Simulation summary

| Crystal | Symmetry | Case | Method | Remark | Result |
|---|---|---|---|---|---|
| Ni3Ti-type Pd3Hf | - | - | r2SCAN | - | shear modulus 90.3 GPa; Young's modulus of elasticity 235 GPa; Poisson's ratio ν 0.30; density ρ 13.1 g/cm3; bulk modulus under hydrostatic loading 196 GPa; universal anisotropy 0.10 |
| CuBa2Sb3 | Fmmm | - | r2SCAN+rVV10 | - | formation energy -0.82 eV atom⁻¹ |
| Au3Sr3Ba | Cmcm | - | r2SCAN | - | main component Vzz of the EFG tensor at Ba -6.65 ×10²¹ V/m²; ηQ(Ba) 0.62; magnitude of e²qQ/h at the Ba site 37.9 MHz; Ba NQR frequency ν_NQR (highest line) 20.1 MHz |
| SnEu2LaN | P4/mmm | - | r2SCAN+rVV10 | - | D(EF) 0.62 per eV per atom |
| Co3W | I4/mmm | - | r2SCAN | - | ρλ along the worst axis 11.5 ×10⁻¹⁶ Ω m²; current spin polarization -2 % |
| FePdAs | P21/m | - | r2SCAN+SOC | - | MCA constant 0.61 MJ/m³; anisotropy energy E_ani 0.17 meV per magnetic atom |
| Ti2Ca3Si3O12 | Ia-3d | - | r2SCAN+U | - | energy above hull (E_hull) 0.0 meV per atom; density ρ 3.63 g/cm3 |
| theta-Ga2Cu | P4/mmm | - | r2SCAN | - | shear modulus 47.7 GPa; Young's modulus of elasticity 123 GPa; Poisson's ratio ν 0.29; density ρ 7.40 g/cm3; bulk modulus under hydrostatic loading 94.3 GPa; universal anisotropy 0.54 |
| Mn2Ti3V(PO4)6 | P1 | - | r2SCAN+U | - | shear modulus 57.0 GPa; Young's modulus of elasticity 150 GPa; Poisson's ratio ν 0.32; density ρ 3.25 g/cm3; bulk modulus under hydrostatic loading 136 GPa; universal anisotropy 0.17 |
| TlCoMnS3 | P21/m | - | r2SCAN shifted to the HSE06 gap | - | calculated absorption onset relative to the band gap 0.59 eV; direct absorption onset at α = 10 μm⁻¹ 1.53 eV; direct absorption coefficient at 589 nm 7.8 per μm; theoretical maximum power conversion efficiency of a 0.5 μm thick solar cell from direct absorption 14.8 % |
| antarcticite (CaCl2·6H2O) | - | - | r2SCAN+rVV10 | - | CBM effective mass 0.47 m0 |
| W4MoO12 | P1 | - | r2SCAN+U | - | average Bader volume of W 10.2 Å3; average Bader volume of Mo 10.6 Å3; average Bader volume of O 13.2 Å3 |
| Be2CuPt3 | P4/mmm | - | r2SCAN | - | L* value 79; colour parameter a* -1; colour coordinate b* -2; C*ab 2 |
| C13H8ClF2NO | P-1 | - | r2SCAN+rVV10 | - | atomic volume 10.2 A^3/atom |
| InIr2Ti2 | P4/mbm | - | r2SCAN | metallic, and in good metals electrons carry most of the heat | Pugh ratio (K/G) 2.90; longitudinal sound velocity vL 4.77 km/s; transverse sound velocity 2.32 km/s; mean sound velocity vm 2.60 km/s; TD 304 K; minimum lattice thermal conductivity 0.81 W m⁻¹ K⁻¹ |
| TiBe2Ca3Si2As6O20 | P-3c1 | - | r2SCAN | - | effective mass of holes in the a–b plane 7.0 m0; mh* along c 0.85 m0 |
| Li5UO6 | C2/m | - | r2SCAN | - | D(EF) with spin-orbit interaction 0.55 per eV per atom |
| SbHCl6 | P-1 | - | r2SCAN+rVV10 shifted to the HSE06 gap | - | n(589 nm) at 34° from c 1.86; refractive index at 589 nm for light polarized at 48° to b 1.90; refractive index for 589 nm light polarised at an angle of 54° to the a-axis 2.02 |
| delafossite CuTaN2 | R-3m | - | GW (G₀W₀@r2SCAN) | - | Z_VBM 0.71; quasiparticle weight at the conduction band minimum 0.77 |
| CaSn5Se6 | C2/m | - | r2SCAN+rVV10 | - | shear modulus 30.8 GPa; Young's modulus of elasticity 77.7 GPa; Poisson's ratio ν 0.26; density ρ 5.69 g/cm3; bulk modulus under hydrostatic loading 54.4 GPa; universal anisotropy 2.1 |
| CaYPuO6 | P-31c | - | r2SCAN+U | - | main component Vzz of the EFG tensor at O 5.01 ×10²¹ V/m²; ηQ(O) 0.14; magnitude of e²qQ/h at the O site 3.10 MHz; O NQR frequency ν_NQR (highest line) 0.926 MHz |
| PuGaIn2Br6 | R3 | - | r2SCAN+rVV10 shifted to the HSE06 gap | - | calculated absorption onset relative to the band gap 0.23 eV; direct absorption onset at α = 10 μm⁻¹ 4.80 eV; direct absorption coefficient at 589 nm 0.00 per μm; theoretical maximum power conversion efficiency of a 0.5 μm thick solar cell from direct absorption 4.7 % |
| IrMg3H5 | C2 | - | HSE06 | - | calculated smallest direct gap 1.80 eV; calculated fundamental gap including spin–orbit effects 0.45 eV; calculated min. direct gap (incl. SOC) 1.80 eV |
| Ba2AuZn3Sn4 | P-4m2 | 119Sn Mössbauer spectrum | r2SCAN | - | average isomer shift relative to CaSnO3 or SnO2 2.09 mm/s |